DFT results

Formula; Space group; Case; Functional; Result
tetragonal copper(I) antimonide; I4/mmm, No. 139; -; DFT (PBEsol); "product of resistivity and electron mean free path in the ab plane 8.088 10⁻¹⁶ Ω m²; ρλ along the c-axis 8.111 10⁻¹⁶ Ω m²"
tetragonal HfTiZrSn; P4mm, No. 99; at the lattice parameters of HfTiNbSn; DFT (PBEsol); "product of resistivity and electron mean free path in the ab plane 8.609 10⁻¹⁶ Ω m²; ρλ along the c-axis 21.18 10⁻¹⁶ Ω m²"
SrN2; I4/mmm; -; DFT (PBEsol); "product of resistivity and electron mean free path in the ab plane 14.62 10⁻¹⁶ Ω m²; ρλ along the c-axis 7.032 10⁻¹⁶ Ω m²"
tetragonal TaNi2Cu; P4/mmm, No. 123; -; r2SCAN meta-GGA; "product of resistivity and electron mean free path in the ab plane 8.446 10⁻¹⁶ Ω m²; ρλ along the c-axis 10.51 10⁻¹⁶ Ω m²"
CuRh3; I4/mmm; -; r2SCAN meta-GGA; "product of resistivity and electron mean free path in the ab plane 5.366 10⁻¹⁶ Ω m²; ρλ along the c-axis 10.77 10⁻¹⁶ Ω m²"
tetragonal HfRhPdZn; I-4m2, No. 119; at the lattice parameters of HfRhNiZn; r2SCAN meta-GGA; "product of resistivity and electron mean free path in the ab plane 44.46 10⁻¹⁶ Ω m²; ρλ along the c-axis 5.771 10⁻¹⁶ Ω m²"
tetragonal HfAlC2; P4/mmm, No. 123; -; r2SCAN meta-GGA; "product of resistivity and electron mean free path in the ab plane 9.784 10⁻¹⁶ Ω m²; ρλ along the c-axis 5.781 10⁻¹⁶ Ω m²"
ZrTi2B2; I4/mmm; -; DFT (PBEsol); "product of resistivity and electron mean free path in the ab plane 8.221 10⁻¹⁶ Ω m²; ρλ along the c-axis 8.354 10⁻¹⁶ Ω m²; Poisson's ratio from the Hill-averaged bulk and shear moduli 0.267; longitudinal wave velocity of the polycrystalline aggregate 7.409 km/s; aggregate shear-wave velocity VS 4.176 km/s; ΘD (elastic) 595.7 K"
tetragonal MoCu2; I4/mmm, No. 139; -; r2SCAN meta-GGA; "product of resistivity and electron mean free path in the ab plane 5.533 10⁻¹⁶ Ω m²; ρλ along the c-axis 11.74 10⁻¹⁶ Ω m²"
rhombohedral LaScSe2; R-3m, No. 166; -; DFT (PBEsol); "product of resistivity and electron mean free path in the ab plane 14.13 10⁻¹⁶ Ω m²; ρλ along the c-axis 11.76 10⁻¹⁶ Ω m²"
rhombohedral Zn2Ni3In; R-3m, No. 166; -; DFT (PBEsol); "product of resistivity and electron mean free path in the ab plane 14.46 10⁻¹⁶ Ω m²; ρλ along the c-axis 7.509 10⁻¹⁶ Ω m²; Poisson's ratio from the Hill-averaged bulk and shear moduli 0.374; longitudinal wave velocity of the polycrystalline aggregate 4.489 km/s; aggregate shear-wave velocity VS 2.015 km/s; ΘD (elastic) 281.4 K"
NiSi2; Fm-3m; +2.4% biaxial strain in the (111) plane; GAM; "product of resistivity and electron mean free path in the ab plane 11.65 10⁻¹⁶ Ω m²; ρλ along the c-axis 13.51 10⁻¹⁶ Ω m²"
Sc2AsS; R-3m; -; r2SCAN meta-GGA; "product of resistivity and electron mean free path in the ab plane 14.45 10⁻¹⁶ Ω m²; ρλ along the c-axis 13.55 10⁻¹⁶ Ω m²"
tetragonal ScZn2Al; P4/mmm, No. 123; -; r2SCAN meta-GGA; "product of resistivity and electron mean free path in the ab plane 9.686 10⁻¹⁶ Ω m²; ρλ along the c-axis 7.457 10⁻¹⁶ Ω m²"
tetragonal ruthenium monoboride; I4_1md, No. 109; -; DFT-LDA; "product of resistivity and electron mean free path in the ab plane 9.198 10⁻¹⁶ Ω m²; ρλ along the c-axis 9.895 10⁻¹⁶ Ω m²"
LaYSbTe; R3m; -; r2SCAN meta-GGA; "product of resistivity and electron mean free path in the ab plane 21.66 10⁻¹⁶ Ω m²; ρλ along the c-axis 20.25 10⁻¹⁶ Ω m²"